Computed values

Q: What does r2SCAN give for NdScO3 (space group Pnma)?
A: The E(VB) − E(VB−1) is 0.00 eV.